Simulation summary

[PBEsol+D3] SeBr3 [#8] (remark: doubtful): CBM effective mass = 1.79 m_0
[r2SCAN meta-GGA] K3NaAg2SbBi [#44]: CBM effective mass = 0.29 m_0